Relaxed structures from a DFT study of Ge on P's site at the In core of the 30° Shockley partial in InP (F-43m)

They can include metastable forms and reference structures, such as a clean host or a free molecule. Learned potentials proposed many of the starting structures, and made any amorphous part.

The defect in the dipole's cell (GeIn288P287, net moment 1 μB), relaxed in r2SCAN:
576
Lattice="22.3452 -20.4671 0.9988 21.172 20.4671 -0.9253 0 0 16.707" pbc="T T T"
P 13.006 9.784 -0.405
In 27.547 7.222 -0.252
P 27.512 9.777 -0.254
In 15.436 10.624 -0.276
In 29.906 10.645 -0.34
P 15.466 13.18 -0.254
P 17.896 6.385 -0.226
P 25.142 6.374 -0.191
In 20.313 7.228 -0.189
P 20.283 9.783 -0.206
In 22.696 10.63 -0.201
P 22.697 13.186 -0.164
In 17.884 14.048 -0.175
In 25.102 14.037 -0.198
In 25.216 3.819 -0.129
P 17.956 16.606 -0.085
P 25.128 16.592 -0.116
In 20.378 17.473 -0.06
In 15.86 0.442 0.036
In 22.941 0.413 0.03
P 13.522 -0.48 0.141
In 28.001 -2.987 0.241
In 13.548 -3.035 0.294
P 30.513 -7.25 0.393
P 32.952 -3.787 0.368
In 11.175 -6.566 0.485
In 32.932 -6.352 0.484
P 11.226 -4.05 0.495
P 8.736 -7.281 0.621
In 6.344 -3.006 0.738
In 35.403 -2.976 0.819
P 6.394 -0.442 0.873
In 4.059 0.468 0.992
P 42.959 -0.437 1.095
Ge 35.63 -0.433 1.226
In 40.555 0.418 1.161
P 4.408 3.003 1.244
In 6.859 3.831 1.305
P 6.921 6.387 1.421
In 35.959 3.885 1.512
P 9.976 -0.637 1.632
P 35.973 6.441 1.556
In 9.36 7.201 1.619
P 11.893 2.92 1.719
P 33.523 3.184 1.736
In 31.144 7.293 1.706
P 31.129 9.838 1.733
In 11.795 10.664 1.666
In 14.303 3.824 1.846
P 14.245 6.38 1.765
P 28.761 6.393 1.833
P 16.655 9.78 1.825
In 26.31 10.628 1.841
In 28.816 3.835 1.891
P 21.524 6.376 1.907
In 16.671 7.225 1.853
In 23.935 7.224 1.897
P 23.902 9.78 1.884
In 19.073 10.634 1.881
P 19.089 13.192 1.915
P 26.304 13.184 1.875
In 21.503 14.046 1.934
P 19.184 2.974 1.957
P 26.423 2.969 1.965
In 21.596 3.822 1.973
P 21.563 16.604 2.023
In 23.973 17.469 1.998
P 24.175 -0.442 2.116
P 31.246 -0.438 2.073
In 12.245 0.41 2.144
In 19.347 0.425 2.137
In 26.574 0.416 2.082
In 33.499 0.678 2.071
In 21.936 -16.621 2.246
P 16.947 -0.427 2.187
P 19.531 -17.483 2.291
P 22.009 -14.06 2.334
In 24.423 -13.211 2.341
In 21.996 -6.392 2.341
P 21.929 -3.837 2.265
In 17.102 -2.98 2.3
In 24.343 -2.994 2.274
In 17.204 -13.186 2.395
P 24.446 -10.651 2.373
P 17.203 -10.632 2.426
In 19.612 -9.79 2.375
In 26.867 -9.807 2.418
P 19.584 -7.234 2.359
P 26.857 -7.247 2.388
In 14.752 -6.402 2.448
P 14.708 -3.846 2.409
P 29.238 -3.835 2.363
In 31.668 -2.96 2.397
In 29.28 -6.396 2.462
In 9.961 -3.102 2.477
P 31.726 -10.692 2.563
In 12.375 -9.815 2.566
P 12.356 -7.265 2.609
P 34.165 -7.232 2.599
In 7.531 -6.434 2.717
In 36.608 -6.425 2.835
P 7.558 -3.883 2.776
In 7.825 0.43 2.803
P 36.663 -3.881 2.905
In 39.093 -3.006 3.013
P 2.975 -0.438 3.099
In 0.584 0.434 3.156
P 39.384 -0.459 3.25
In 36.989 0.397 3.292
P 8.136 2.929 3.377
P 37.123 2.979 3.577
In 10.593 3.723 3.746
P 10.585 6.306 3.73
In 34.778 7.275 3.659
In 32.341 4.018 3.826
P 32.341 6.54 3.807
In 13.002 7.209 3.836
P 13.008 9.78 3.774
In 29.923 10.662 3.833
In 27.552 7.241 3.923
P 27.523 9.796 3.921
In 15.436 10.622 3.908
P 15.463 13.179 3.936
P 15.527 2.969 3.972
P 30.011 2.991 3.984
In 17.955 3.815 4.03
In 25.214 3.824 4.046
P 17.89 6.371 3.954
P 25.15 6.38 3.984
In 20.308 7.223 3.99
P 20.286 9.78 3.97
In 22.7 10.634 3.976
P 22.714 13.193 4.011
In 17.881 14.041 4.009
In 25.122 14.052 3.978
P 22.814 2.97 4.069
P 17.944 16.598 4.104
P 25.19 16.614 4.058
In 20.363 17.464 4.122
P 27.709 -0.455 4.219
P 20.582 -0.439 4.211
In 15.661 0.425 4.238
In 22.974 0.419 4.195
In 30.076 0.424 4.16
P 23.133 -17.474 4.333
In 25.551 -16.613 4.339
In 20.72 -2.99 4.349
In 18.336 -16.615 4.392
P 25.63 -14.055 4.434
In 20.803 -13.203 4.427
P 23.208 -7.241 4.437
In 18.378 -6.393 4.45
P 18.318 -3.839 4.382
P 25.564 -3.847 4.383
In 27.984 -2.999 4.425
P 13.222 -0.435 4.37
P 18.396 -14.053 4.471
In 28.054 -13.21 4.501
P 20.815 -10.643 4.462
P 28.091 -10.648 4.518
In 16.002 -9.795 4.525
In 23.229 -9.799 4.457
P 15.975 -7.244 4.519
In 25.627 -6.403 4.465
P 32.989 -3.74 4.546
In 13.475 -2.986 4.476
P 13.601 -10.649 4.621
In 30.519 -9.799 4.63
P 30.533 -7.226 4.57
In 11.113 -6.357 4.671
In 32.956 -6.326 4.657
P 11.057 -3.765 4.688
P 8.731 -7.253 4.797
In 6.432 -2.998 4.906
In 35.459 -2.979 4.981
P 6.741 -0.439 4.996
In 4.295 0.428 5.133
P 42.895 -0.445 5.294
In 33.555 0.668 5.257
P 35.801 -0.455 5.422
In 40.506 0.429 5.365
P 4.448 2.983 5.41
In 6.885 3.817 5.462
P 6.935 6.379 5.584
In 35.973 3.913 5.663
P 35.974 6.458 5.741
In 9.366 7.206 5.787
In 11.798 10.673 5.84
P 11.843 2.886 5.926
P 33.566 3.131 5.857
P 14.232 6.356 5.947
In 31.132 7.313 5.914
P 31.125 9.853 5.918
In 14.275 3.793 6.035
P 28.751 6.403 6.011
In 16.661 7.209 6.031
P 16.654 9.767 6.002
In 26.308 10.622 6.019
P 19.192 2.972 6.131
P 26.408 2.971 6.144
In 28.795 3.848 6.056
P 21.527 6.375 6.082
In 23.937 7.222 6.073
P 23.902 9.777 6.061
In 19.073 10.625 6.057
P 19.097 13.183 6.089
P 26.298 13.176 6.058
In 21.51 14.043 6.106
P 31.434 -0.396 6.206
In 21.602 3.821 6.151
P 21.576 16.601 6.189
In 23.984 17.477 6.156
P 16.969 -0.437 6.284
P 24.138 -0.448 6.313
In 19.364 0.423 6.273
In 26.523 0.417 6.294
In 21.928 -16.614 6.427
P 19.521 -17.478 6.472
P 22.003 -14.056 6.511
In 24.416 -13.199 6.519
P 24.447 -10.641 6.548
P 19.58 -7.236 6.544
In 21.993 -6.395 6.523
P 14.709 -3.855 6.535
P 21.924 -3.84 6.452
P 29.257 -3.818 6.537
In 17.101 -2.989 6.457
In 24.336 -2.998 6.457
In 17.21 -13.185 6.572
P 17.202 -10.631 6.611
In 19.612 -9.791 6.557
In 26.87 -9.798 6.598
P 26.866 -7.237 6.564
In 14.757 -6.41 6.606
In 29.291 -6.384 6.639
In 31.685 -2.933 6.577
In 12.104 0.403 6.566
P 31.731 -10.687 6.736
In 12.374 -9.82 6.702
P 12.358 -7.272 6.698
P 34.164 -7.22 6.777
In 7.525 -6.449 6.907
In 9.926 -3.1 6.917
In 36.598 -6.397 7.008
P 7.527 -3.903 6.998
P 36.643 -3.835 7.105
In 39.085 -2.991 7.194
P 3.015 -0.428 7.189
In 7.684 0.448 7.229
In 0.62 0.436 7.274
P 39.279 -0.434 7.436
In 36.88 0.463 7.569
P 8.093 2.967 7.579
P 9.934 -0.628 7.743
P 37.093 3.014 7.754
In 34.76 7.289 7.842
In 10.563 3.745 7.942
P 10.577 6.323 7.908
P 13.008 9.789 7.949
In 32.356 3.906 7.971
P 32.352 6.46 7.965
In 12.999 7.217 8.012
In 29.905 10.648 8.02
P 15.557 2.973 8.145
P 29.993 3.003 8.142
P 17.899 6.381 8.129
In 27.544 7.225 8.111
P 20.286 9.781 8.148
P 27.511 9.779 8.103
In 15.436 10.632 8.076
P 15.467 13.194 8.096
In 17.971 3.832 8.202
In 25.213 3.82 8.233
P 25.14 6.375 8.166
In 20.316 7.226 8.166
In 22.698 10.628 8.154
P 22.7 13.184 8.191
In 17.891 14.045 8.176
In 25.104 14.036 8.156
P 25.131 16.591 8.239
In 30.164 0.458 8.254
P 22.809 2.966 8.253
P 17.964 16.603 8.265
In 20.387 17.471 8.291
P 20.533 -0.434 8.4
P 27.776 -0.438 8.359
In 15.861 0.441 8.39
In 22.936 0.413 8.39
P 23.144 -17.474 8.499
In 25.564 -16.614 8.498
In 20.701 -2.986 8.527
P 13.524 -0.48 8.495
In 18.331 -16.619 8.574
P 25.634 -14.057 8.599
In 20.799 -13.206 8.607
P 20.818 -10.646 8.639
In 23.232 -9.799 8.636
P 23.215 -7.241 8.614
In 18.362 -6.389 8.629
In 25.633 -6.397 8.64
P 18.294 -3.833 8.561
P 25.575 -3.84 8.557
In 13.548 -3.035 8.648
In 27.995 -2.985 8.598
P 18.391 -14.057 8.65
In 28.062 -13.222 8.668
P 28.093 -10.657 8.692
In 15.984 -9.792 8.704
P 15.954 -7.235 8.7
P 30.53 -7.231 8.748
P 32.975 -3.746 8.728
P 13.572 -10.622 8.8
In 30.519 -9.804 8.806
In 11.175 -6.565 8.838
In 32.951 -6.327 8.839
P 11.226 -4.05 8.848
P 8.735 -7.279 8.977
In 6.346 -3.006 9.092
In 35.421 -2.927 9.187
P 6.399 -0.443 9.226
In 4.067 0.47 9.346
P 42.954 -0.437 9.44
In 40.554 0.424 9.497
P 35.602 -0.392 9.603
P 4.412 3.004 9.598
In 6.862 3.834 9.658
P 6.924 6.39 9.775
In 35.929 3.893 9.869
P 35.968 6.444 9.91
P 9.978 -0.637 9.986
In 9.362 7.206 9.972
In 11.797 10.671 10.019
P 11.894 2.92 10.072
P 33.524 3.127 10.052
P 14.246 6.38 10.118
In 31.146 7.285 10.064
P 31.13 9.832 10.087
In 14.304 3.825 10.199
P 28.762 6.386 10.19
In 16.671 7.225 10.204
P 16.657 9.78 10.172
P 23.903 9.78 10.241
In 19.074 10.634 10.234
In 26.309 10.629 10.199
P 26.304 13.184 10.232
P 19.185 2.973 10.313
P 26.428 2.968 10.322
In 21.597 3.822 10.331
In 28.826 3.826 10.262
P 21.525 6.376 10.263
In 23.935 7.224 10.255
P 19.091 13.192 10.269
In 21.505 14.046 10.287
P 31.265 -0.457 10.359
In 26.577 0.414 10.445
P 21.564 16.603 10.377
In 23.975 17.469 10.352
P 16.947 -0.428 10.542
P 24.176 -0.443 10.473
In 12.246 0.41 10.498
In 19.348 0.425 10.494
P 19.529 -17.483 10.642
In 21.936 -16.62 10.598
P 21.928 -3.838 10.619
In 24.341 -2.995 10.628
P 22.005 -14.061 10.686
In 17.201 -13.19 10.749
In 24.421 -13.212 10.693
P 24.445 -10.652 10.726
In 19.61 -9.793 10.729
P 19.583 -7.237 10.712
P 26.856 -7.25 10.741
In 21.995 -6.393 10.694
P 29.232 -3.842 10.716
In 17.102 -2.981 10.654
In 33.51 0.66 10.696
P 17.201 -10.636 10.779
In 26.866 -9.809 10.771
In 14.751 -6.403 10.802
In 29.279 -6.4 10.817
P 14.708 -3.846 10.763
In 9.962 -3.102 10.831
In 31.655 -2.961 10.758
P 31.729 -10.687 10.916
In 12.372 -9.813 10.92
P 12.354 -7.264 10.963
P 34.165 -7.221 10.954
In 7.531 -6.433 11.073
P 7.559 -3.882 11.131
In 36.601 -6.401 11.174
In 7.827 0.43 11.158
P 36.66 -3.843 11.255
In 39.107 -3.007 11.362
P 2.976 -0.438 11.448
In 0.586 0.435 11.501
P 39.376 -0.457 11.573
In 36.984 0.373 11.658
P 8.137 2.929 11.731
P 37.101 2.96 11.914
In 34.772 7.279 12.014
In 10.594 3.724 12.099
P 10.585 6.306 12.082
P 13.007 9.781 12.125
In 32.386 3.982 12.177
P 32.347 6.512 12.155
In 13.002 7.21 12.188
In 15.434 10.626 12.25
In 29.925 10.658 12.188
P 15.527 2.969 12.325
P 30.041 2.964 12.333
P 17.889 6.372 12.306
P 25.152 6.378 12.34
In 20.306 7.224 12.344
In 27.556 7.236 12.28
P 20.285 9.781 12.324
P 27.524 9.792 12.276
In 22.698 10.635 12.331
P 15.46 13.184 12.267
In 25.121 14.053 12.333
P 22.818 2.969 12.426
In 17.954 3.816 12.384
In 25.221 3.822 12.403
P 22.712 13.195 12.366
In 17.878 14.044 12.359
P 25.188 16.615 12.413
In 30.134 0.384 12.496
P 17.939 16.601 12.461
In 20.359 17.464 12.474
P 27.741 -0.454 12.568
P 20.586 -0.438 12.567
In 15.661 0.425 12.592
In 22.98 0.418 12.554
P 23.133 -17.474 12.683
In 18.32 -16.628 12.742
In 25.552 -16.612 12.691
P 18.319 -3.839 12.735
P 25.562 -3.848 12.735
In 20.721 -2.99 12.703
P 13.222 -0.435 12.724
P 18.389 -14.063 12.823
P 25.63 -14.055 12.786
In 20.797 -13.209 12.781
P 20.812 -10.648 12.815
In 23.227 -9.801 12.81
P 23.207 -7.244 12.79
In 18.378 -6.393 12.803
In 25.626 -6.404 12.817
In 13.475 -2.986 12.83
In 27.982 -2.999 12.779
In 28.054 -13.21 12.854
P 28.092 -10.648 12.871
In 16.002 -9.796 12.879
P 15.975 -7.244 12.872
P 30.534 -7.226 12.923
P 32.993 -3.733 12.9
P 13.6 -10.646 12.973
In 30.52 -9.799 12.985
In 11.112 -6.357 13.026
In 32.956 -6.317 13.016
P 11.057 -3.766 13.043
P 8.732 -7.256 13.151
In 6.431 -2.997 13.261
P 6.737 -0.438 13.349
In 35.469 -2.974 13.363
In 4.29 0.427 13.487
In 33.616 0.642 13.506
P 42.894 -0.444 13.631
In 40.507 0.428 13.708
P 35.873 -0.475 13.784
P 4.445 2.981 13.763
In 6.883 3.815 13.815
P 6.932 6.376 13.937
In 35.963 3.912 14.02
P 35.977 6.46 14.087
In 9.364 7.201 14.14
P 33.58 3.099 14.232
In 11.794 10.666 14.193
P 11.841 2.885 14.279
P 14.231 6.357 14.3
In 31.141 7.3 14.258
P 16.65 9.772 14.348
P 31.128 9.842 14.269
In 14.274 3.794 14.388
In 28.82 3.83 14.398
P 21.527 6.376 14.436
P 28.759 6.39 14.362
In 16.658 7.213 14.381
In 23.937 7.222 14.425
P 23.901 9.777 14.415
In 19.069 10.629 14.409
In 26.308 10.622 14.372
P 19.091 13.187 14.442
P 26.297 13.176 14.412
P 19.191 2.974 14.484
P 26.424 2.968 14.497
In 21.602 3.822 14.503
In 21.504 14.046 14.459
P 21.569 16.604 14.544
In 23.978 17.478 14.51
P 16.969 -0.437 14.637
P 31.49 -0.389 14.572
In 19.364 0.424 14.626
In 26.551 0.414 14.643
P 24.158 -0.445 14.667
P 19.519 -17.477 14.819
In 21.925 -16.615 14.776
P 21.927 -3.838 14.806
In 17.102 -2.988 14.81
In 24.34 -2.996 14.81
P 22.003 -14.056 14.863
In 17.211 -13.184 14.925
In 24.415 -13.2 14.871
P 24.446 -10.642 14.901
In 19.613 -9.789 14.909
P 19.582 -7.234 14.897
P 26.864 -7.239 14.916
In 21.995 -6.393 14.876
P 14.709 -3.856 14.889
P 29.256 -3.821 14.886
In 31.684 -2.926 14.933
In 12.103 0.402 14.919
P 17.204 -10.629 14.963
In 26.868 -9.8 14.95
In 14.758 -6.41 14.959
In 29.289 -6.385 14.991
P 31.727 -10.693 15.09
In 12.375 -9.821 15.056
P 12.359 -7.273 15.052
P 34.159 -7.231 15.13
In 7.524 -6.45 15.26
In 9.925 -3.101 15.271
In 36.6 -6.426 15.354
P 7.526 -3.903 15.351
P 36.647 -3.884 15.456
P 3.005 -0.427 15.541
In 39.069 -2.985 15.553
In 0.607 0.435 15.627
In 7.68 0.447 15.583
P 39.324 -0.432 15.785
In 36.933 0.484 15.912
P 8.091 2.965 15.933
P 9.932 -0.628 16.096
P 37.124 3.043 16.09
In 34.768 7.287 16.193
In 10.561 3.743 16.296
In 32.373 3.913 16.318
P 10.575 6.32 16.262
P 32.357 6.465 16.32
In 12.997 7.214 16.366
P 15.556 2.974 16.498
P 30.009 3.002 16.5
In 30.194 0.454 16.602
P 22.811 2.967 16.603
In 17.969 3.835 16.554
P 27.8 -0.437 16.719
P 23.138 -17.475 16.85
P 20.536 -0.433 16.751
In 18.347 -16.598 16.926
In 25.558 -16.617 16.85
P 18.295 -3.831 16.914
P 25.579 -3.837 16.911
In 20.703 -2.985 16.88
P 25.63 -14.061 16.952
P 18.404 -14.04 17.004
In 20.809 -13.195 16.962
In 28.057 -13.229 17.021
P 28.085 -10.665 17.045
P 20.823 -10.638 16.993
In 23.236 -9.794 16.99
P 23.218 -7.237 16.967
In 18.364 -6.388 16.982
In 25.636 -6.395 16.993
In 15.987 -9.791 17.057
P 15.955 -7.234 17.054
P 13.575 -10.623 17.153
In 30.51 -9.818 17.16
